Zr-for-Pd substitution in amorphous Pd₈₀Si₂₀, average over sites; RPBE on r2SCAN geometries (remark: not checked against measurements; a learned potential made the glass; some hops differ from the host atom's; sites were chosen for an easy hop of the host's atom); impurity–vacancy binding energy with a neighboring V_Pd (positive values mean attraction) 0.03 eV